DFT results

Formula & Case & Method & Remark & Mean internuclear distance r of the bonds taking part in the stretch [Å] & Longitudinal Cartesian force constant between the bonded atoms [eV/Å²] & Relative weight of the specified vibration in the band [%] \\
\hline
clean p(2×2)-reconstructed Si(100) surface with asymmetric dimers & band of the N-C stretch of CH2 bonded to C and N (mixed with the N-C stretch of CH3 bonded to N; the higher in wavenumber of 2 such; 2 modes per cell) at the reacting site after the step Hf(NEtMe)4 → Hf(NEtMe)3* + NEtMe*, 1.2 nm² supercell & r2SCAN+rVV10 & the product may have lower forms & 1.454 & 18.9 & 28 \\
α-cristobalite SiO2(101) with 4.9 single silanols per nm² & band of the C-C stretch of CH bonded to two C (mixed with the bend of CH bonded to two C; the highest in wavenumber of 4 such; 2 modes per cell) at the reacting site after the step O-H* + SiPh(OMe)3 → O-SiPh(OMe)2* + MeOH, 1.6 nm² cell & r2SCAN+rVV10 & the product may have lower forms & 1.393 & 32.0 & 60 \\